Calculated properties

| Crystal | System | Theory | Remark | Result |
|---|---|---|---|---|
| bcc Nb(110)/monoclinic LaTaO4(100) interface | - | r2SCAN+rVV10 | - | shortest interatomic distance across the interface 2.11 Å; interfacial dipole shift 2.44 eV |
| WSSe/TeO2 van der Waals heterostructure | - | r2SCAN+rVV10 with HSE06 band edges | - | CBM of WSSe relative to TeO2 -0.350 eV |
| Bi in place of Si at the interface of NiSi(101) on Si(111) | 1.95×10¹⁴ per cm² | r2SCAN | an idealized interface; this method failed its lab check | segregation energy relative to bulk silicon -1.02 eV; impurity segregation energy (interface minus bulk NiSi) -1.85 eV; dopant energy difference (NiSi interior minus Si interior) 0.83 eV; dopant-induced shift of the electron Schottky barrier -0.01 eV |
| cubic Sc3InN(110)/orthorhombic Sc2S3(001) interface | - | r2SCAN+rVV10 | this method failed a lab check: work of separation | work of separation W_sep 1.50 J m⁻² |
| Be5Au/diamond(110) interface | - | r2SCAN with HSE06 band edges | this method failed its lab check | n-type Schottky barrier 4.49 eV; p-type Schottky barrier 0.81 eV |
| Sn(100) on HfSi(210) (FeB structure) | - | r2SCAN+rVV10 | - | work of separation W_sep 1.54 J m⁻²; adhesion energy Wad (capped at twice the metal's surface energy) 1.19 J m⁻²; Young contact angle θY 0 °; interfacial separation 2.35 Å |
| Sb(0001) on TiO2-terminated SrTiO3(001) (cubic perovskite structure) | - | r2SCAN+rVV10 | this method failed a lab check: a work of adhesion's change between two substrates | work of separation W_sep 0.42 J m⁻²; adhesion energy Wad (capped at twice the metal's surface energy) 0.42 J m⁻² |
| Ni(111) on CoSi(001) (FeSi structure) | - | r2SCAN+rVV10 | this method failed its lab check | work of separation W_sep 3.87 J m⁻²; adhesion energy Wad (capped at twice the metal's surface energy) 3.87 J m⁻²; Young contact angle θY 55 ° |
| Os(0001) on HfO2(101) (tetragonal zirconia structure) | - | r2SCAN+rVV10 with HSE06 band edges | - | n-type Schottky barrier 2.81 eV |
| hexagonal TaB2(10-11)/cubic ScNiSb(110) interface | - | r2SCAN+rVV10 | this method failed a lab check: work of separation | work of separation W_sep 2.28 J m⁻² |
| Fd-3m Ge(110) on I-42d CuInS2(110) | - | r2SCAN+rVV10 with HSE06 band edges | not checked against measurements | VBM of Ge relative to CuInS2 1.15 eV; CBM of Ge relative to CuInS2 0.63 eV |
| N in place of Si at the interface of SiO2 on Si(001), abrupt model | 1.69×10¹⁴ per cm² | r2SCAN | another sort of site lies lower; energies inside the oxide are probably several eV too high; a lone dopant may differ; an idealized interface; this method failed its lab check | energy difference between the O-substitutional interface site and the main interface site (former minus latter) -0.99 eV; energy difference ΔE (Si site in the bulk-like region of SiO2 minus main interfacial site) 12.81 eV; energy difference ΔE (O site in the bulk-like region of SiO2 minus main interfacial site) 0.13 eV |